Calculated properties

Q: What does r²SCAN+rVV10 give for TlSnSe3 (P-1)?
A: The formation energy from the elements is -0.39 eV/atom.

Q: What does DFT (r2SCAN) give for AgHg2BS4 (Pmn2_1)?
A: The formation energy from the elements is -0.28 eV/atom.

Task: estimate the hybrid DFT (HSE06) result for pyrochlore Lu2Ti2O7.
Answer: formation energy from the elements -3.45 eV/atom

Q: What does r²SCAN+U give for Sr5Mn5O13 (P4/m)?
A: The formation energy from the elements is -2.59 eV/atom.

Q: What does DFT (r2SCAN) give for PrCuCd (P-62m)?
A: The formation energy from the elements is -0.28 eV/atom.

Q: What does r²SCAN+rVV10 give for SnO2 (P-3m1)?
A: The formation energy from the elements is -1.71 eV/atom.
In the lab, SnO2 (rutile, P42/mnm) shows a formation enthalpy of -138.8 kcal/mol.

Q: What does DFT (r2SCAN) give for ScRu3Al2 (Cmmm)?
A: The formation energy from the elements is -0.65 eV/atom.

Task: estimate the DFT (r2SCAN) result for Ca3MgO4 (Cmmm).
Answer: formation energy from the elements -3.07 eV/atom

Q: What does r²SCAN+rVV10 give for VSe2 (P-6m2)?
A: The formation energy from the elements is -0.85 eV/atom.

Task: estimate the DFT (r2SCAN) result for VWNi6 (Pmm2).
Answer: formation energy from the elements -0.14 eV/atom

Q: What does r²SCAN+rVV10 give for CdVO3 (Pnma)?
A: The formation energy from the elements is -2.17 eV/atom.

Task: estimate the r²SCAN+rVV10 result for AgMg2InTe4 (Pmn2_1).
Answer: formation energy from the elements -0.67 eV/atom

Task: estimate the r²SCAN+U result for ErVO3 (Pnma).
Answer: formation energy from the elements -3.33 eV/atom

Q: What does r²SCAN+rVV10 give for Cs2K (I4/mmm)?
A: The formation energy from the elements is -0.01 eV/atom.

Task: estimate the DFT (r2SCAN) result for TiOF (P4/mmm).
Answer: formation energy from the elements -3.38 eV/atom

Task: estimate the r²SCAN+U result for MgFeTi4O10 (Amm2).
Answer: formation energy from the elements -3.06 eV/atom

Q: What does DFT (r2SCAN) give for Tm3MgRh4 (R-3m)?
A: The formation energy from the elements is -0.94 eV/atom.

Q: What does DFT (r2SCAN) give for Cu3Ag2 (P4/nmm)?
A: The formation energy from the elements is 0.05 eV/atom.

Task: estimate the DFT (r2SCAN) result for HgGeN2 (Pna2_1).
Answer: formation energy from the elements 0.28 eV/atom

Q: What does r²SCAN+rVV10 give for V3Mn4Al (Pmmm)?
A: The formation energy from the elements is -0.29 eV/atom.

Q: What does r²SCAN+rVV10 give for A7 P (R-3m)?
A: The formation energy from the elements is 0.05 eV/atom.
When P (red) is measured, the formation enthalpy is -18.4 kJ/mol (298 K, relative to white P).

Q: What does r²SCAN+rVV10 give for ordered GeTe0.25Se0.75 (R3m)?
A: The formation energy from the elements is -0.13 eV/atom.

Q: What does DFT (r2SCAN) give for Zr2Si (I4/mcm)?
A: The formation energy from the elements is -0.83 eV/atom.
Measurements on it find a formation enthalpy of -50 kcal/mol (CuAl2 type, 298 K).

Task: estimate the DFT (r2SCAN) result for LaBN2 (P-1).
Answer: formation energy from the elements -1.56 eV/atom